{"formula": "reactant complex (RC) for the insertion reaction GeH4 + SiH2 → GeH3SiH3 in the gas phase", "case": "total electron spin 0", "xc": "ωB97X-D3(BJ)", "Ge-H distance (bond that the reaction breaks) [Å]": 1.64, "Ge-H Mayer bond order (bond that the reaction breaks)": 0.56, "Ge-Si distance (bond that the reaction forms) [Å]": 2.68, "Ge-Si Mayer bond order (bond that the reaction forms)": 0.47, "Si-H distance (bond that the reaction forms) [Å]": 1.78, "Si-H Mayer bond order (bond that the reaction forms)": 0.38}
{"formula": "intermediate in the aqueous oxidation of the Ge-H bond of GeH(GeH3)F-H (a cluster model of germanium) by H2O2", "case": "3 further explicit waters, etchant at 1 mol/L, multistep oxidation; at this point: adduct", "xc": "B3LYP-D4/C-PCM", "Ge-H distance (bond to the leaving group) [Å]": 1.540, "Ge-O distance (new bond) [Å]": 2.023, "angle between the new bond and the bond to the leaving group [degrees]": 95}